First-principles data

Nb_4 cluster on the hydroxylated ($\bar{1}$11) surface of monoclinic HfO$_{2}$ with 2.3 nm⁻² terminal OH and 2.3 nm⁻² bridging OH, lowest-lying isomer found, unreacted with the support by r2SCAN+rVV10 (remark: this method missed its lab check; may include a change of the surface itself; rests on an intact structure that is metastable against reacting with the surface) → single-atom removal energy, referenced to an isolated adatom on the surface 2.74 eV